Computed values

According to DFT-r2SCAN, ordered Ga₀.₅Al₀.₅BAs₂ (space group Cm) (in the GaAlB₂P₄ lattice) has a calculated band gap of 0.57 eV.
According to DFT-HSE06, Mo₃Co (space group Immm) (+1% strain applied along the [001] axis) has a calculated band gap of 0.00 eV.
According to DFT-PBEsol, LaAgOSe (space group P4/nmm) has a calculated band gap of 1.20 eV.
According to MS2, ZnSiN2 (space group R3m) has a calculated band gap of 0.91 eV.